Computed values

Al3 Co4 Fe1 in P4/mmm, +1% biaxial strain in the (100) plane
functional: rev-vdW-DF2
DOS within ~0.2 eV of E<sub>F</sub>: 0.384 states/eV per atom
spin polarization P close to the Fermi level: 46.94 %
highest spin moment of any atom: 2.781 μ_B

Cu1 Rh1 in P-6m2, +1% biaxial strain in the (0001) plane
functional: DFT (PBEsol)
DOS within ~0.2 eV of E<sub>F</sub>: 1.382 states/eV per atom
mean magnitude of the group velocity on the Fermi surface: 2.707 10⁵ m/s
spin polarization P close to the Fermi level: -12.78 %
highest spin moment of any atom: 0.234 μ_B
E<sub>strain</sub>: 2.942 meV per atom
mean in-plane normal stress in the tension-positive convention: 4.098 GPa

ordered Sn<sub>0.6</sub>Ge<sub>0.4</sub> in P4/mbm, +1% uniaxial strain along [110]
functional: revTPSS
DOS within ~0.2 eV of E<sub>F</sub>: 0.480 states/eV per atom

ordered TiS<sub>1.5</sub>Se<sub>0.5</sub> in P3m1
functional: DFT (r2SCAN)
remark: doubtful
DOS within ~0.2 eV of E<sub>F</sub>: 0.191 states/eV per atom

Hf1 N2 W1 in P-6m2
functional: DFT (PBE)
DOS within ~0.2 eV of E<sub>F</sub>: 0.177 states/eV per atom
mean magnitude of the group velocity on the Fermi surface: 2.660 10⁵ m/s

Cr1 S8 Sn2 W1, 2D form, +1.5% biaxial strain in its plane
functional: DFT (r2SCAN)
remark: doubtful: the average over energy may be far from the value at the Fermi level itself, and can even change the other way
DOS within ~0.2 eV of E<sub>F</sub>: 0.365 states/eV per atom

O3 Sr1 Ta1 in Pm-3m, on the lattice of BaTaO3
functional: DFT (r2SCAN)
DOS within ~0.2 eV of E<sub>F</sub>: 0.246 states/eV per atom

Mo1 Re1 S2 Se2 in P-6m2, +0.5% biaxial strain in the (0001) plane
functional: r2SCAN+rVV10
DOS within ~0.2 eV of E<sub>F</sub>: 0.502 states/eV per atom